Formula & Space group & Case & Method & Remark & Result \\
\hline
Ag₅Cu₂ & C2/m, no. 12 & (100) slab, 14.2 Å thick film & r²SCAN & - & density of states within about 0.2 eV of the Fermi level 0.284 states/eV per atom \\
Nb₃Ru₄Ta & P4/mmm, no. 123 & (110) slab, 4.3 Å thick film & PBEsol & - & density of states within about 0.2 eV of the Fermi level 0.970 states/eV per atom \\
AgPt & R3̄m, no. 166 & (101̄1) slab, 4.8 Å thick film & PBEsol & - & density of states within about 0.2 eV of the Fermi level 1.052 states/eV per atom \\
HfPt2Si2 & I4/mmm & - & r²SCAN & - & density of states within about 0.2 eV of the Fermi level 0.532 states/eV per atom \\
CoNiPt₂ & I4/mmm, no. 139 & - & r2SCAN+rVV10 & - & density of states within about 0.2 eV of the Fermi level 0.900 states/eV per atom; mean Fermi velocity 3.482 10⁵ m/s; spin polarisation near the Fermi level -65.54 %; largest spin moment on one atom 2.202 μB \\
GePd₃ & Pnma, no. 62 & (010) slab, 3.9 Å thick film & HSE06 & - & density of states within about 0.2 eV of the Fermi level 0.354 states/eV per atom \\
PdNi5 & P-3m1 & (10-10) surface, 6.6 Å film & vdW-DF2 & - & density of states within about 0.2 eV of the Fermi level 1.616 states/eV per atom; spin polarisation near the Fermi level -77.58 %; largest spin moment on one atom 0.829 μB \\
Ti3Sn & - & (110) film, about 10 Å thick & LDA & - & density of states within about 0.2 eV of the Fermi level 1.365 states/eV per atom \\
CuLa₂Pd & Amm2, no. 38 & (010) slab, 5.9 Å thick film & vdW-DF2 & - & density of states within about 0.2 eV of the Fermi level 1.070 states/eV per atom \\
CaCuGe₂Pt & I4̄m2, no. 119 & (100) slab, 8.4 Å thick film & r2SCAN+SOC & - & density of states within about 0.2 eV of the Fermi level 0.440 states/eV per atom \\
BHf₂N & Cmcm, no. 63 & (100) slab, 8.3 Å thick film & mBEEF & doubtful & density of states within about 0.2 eV of the Fermi level 0.431 states/eV per atom \\
Y6CoCu5 & Immm & (001) surface, 21.6 Å film & HSE12 & - & density of states within about 0.2 eV of the Fermi level 0.536 states/eV per atom \\